## RuNi (R3̄m, #166), on the lattice of NiCu
PBE results
computed band gap: 0.0 eV

## SnPt₂Co₂Sb (R3m, #160)
PBEsol results
magnetic moment: 0.6 μB per atom